Simulation summary

With SevenNet-l3i5 (machine-learned potential), we obtain for CaZrCu2 in P4/mmm (remark: without LO-TO splitting) a highest Γ-point phonon frequency of 204 1/cm.
With r2SCAN meta-GGA, we obtain for Ba4PtP in P2/m a volume per atom of 48.8 Å³ per atom.
Calculations on ordered Mg0.2Hg0.8Se in I-4m2 with HSE06 hybrid DFT yield a calculated E_gap of 0.43 eV.
With HSE06 hybrid DFT, we obtain for SrTeF6 in Fm-3m a volume per atom of 22.7 Å³ per atom.
Calculations on Ga4BAs5 in R3m (-1% [11-20] uniaxial strain) with GFN1-xTB (tight binding) yield an energy relative to the unstrained structure of 0.552 meV per atom and a longitudinal stress in uniaxial tension (+) or compression (−) of -0.829 GPa.
With HSE06 hybrid DFT, we obtain for TaWCoRu5 in Immm a calculated E_gap of 0.00 eV.
Calculations on BaSrSbF in P4/nmm with r2SCAN+D4 yield a volume per atom of 31.8 Å³ per atom.
With vdW-DF-C09, we obtain for TaCu2 in I4/mmm a near-Fermi-level density of states (DOS, window half-width ≈ 0.2 eV) of 0.779 states/eV per atom and an avg. Fermi velocity vF of 5.520 10⁵ m/s.
With rVV10, we obtain for Se in R-3 (remark: doubtful) a lattice thermal conductivity κ⊥ (normal to c) at 300 K of 1.595 W/m·K and a κL,c(300 K) of 0.587 W/m·K. As measured, Se (A8, P3121) has a thermal conductivity of 4.52 W/(m K) (along c). As measured, Se (gray (trigonal), P3121) has a thermal conductivity of 1.31 W/(m K) (in the basal plane, 298 K).
Calculations on NbTiPd2Cu2Al2 in P-4m2 with SCAN yield a near-Fermi-level density of states (DOS, window half-width ≈ 0.2 eV) of 0.287 states/eV per atom.
Calculations on AlHfNbO6 in P-31c with SevenNet-0 (machine-learned potential) yield a bulk elastic modulus of 182 GPa.
With r2SCAN meta-GGA, we obtain for Zn2AlGa3O8 in R-3m a calculated E_gap of 3.56 eV.